First-principles data

crystal, space group, case, functional, remark, result, measured
Ag2Ga3, P-3m1, -, HSE06, -, lowest optical phonon at the zone centre (negative if imaginary) 47.11 cm⁻¹, -
NSe2O, P-1, at 1 GPa, HSE06+D3(BJ), without LO-TO splitting, highest zone-center phonon 903 cm⁻¹, -
tetragonal zircon BiVO4, I41/amd, -1.6% biaxial strain parallel to (001), revTPSS, -, "energy relative to the unstrained cell 5.294 meV/atom; mean in-plane stress, positive in tension -3.420 GPa", -
Sc4NiPt3Sb4, P-43m, -, r2SCAN, -, longitudinal speed of sound in a polycrystal 4.838 km/s; transverse speed of sound in a polycrystal 2.683 km/s; elastic Debye temperature 323.6 K, -
AlBP2, P-4m2, cell parameters taken from AlBAs2, r2SCAN, -, lowest optical phonon at the zone centre (negative if imaginary) 134.8 cm⁻¹, -
La3FeBi, R3m, -1% biaxial strain parallel to (0001), PBEsol, -, calculated band gap 0.0 eV, -
ZnAs2, Pna21, -, HSE06, -, calculated band gap 1.7 eV, ZnAs2 (P21/c): band gap = 0.9 eV (298 K)
Ti4Al3, P6/mmm, -, r²SCAN+SOC, -, formation energy -0.4 eV per atom, -
ZnTl2Se4, I-42m, -, LDA, -, volume 27 Å³ per atom, -
Sn2Pb2STe2Se, Pm, -, rev-vdW-DF2, -, volume 32 Å³ per atom, -
SrScSn, P4/nmm, -, PBEsol, without LO-TO splitting, highest zone-center phonon 210 cm⁻¹, -
Li3Ti3Ir3SnSi2, Imm2, "+2.25% biaxial strain in (100), no Poisson relaxation", PBEsol, -, calculated smallest direct gap 1.023 eV, -
TeO3, R-3c, -3% biaxial strain parallel to (11-20), G0W0+BSE, -, refractive index at 589 nm with excitons 2.054, -
CsCl-type FeSi, -, at 3 GPa, HSE06, -, volume 10 Å³ per atom, -
Ca2Au3Ga, Pmm2, -, PBEsol, without LO-TO splitting, highest zone-center phonon 210 cm⁻¹, -
In3Al2GaN6, C2/m, -, HSE06, -, calculated band gap 2.6 eV, -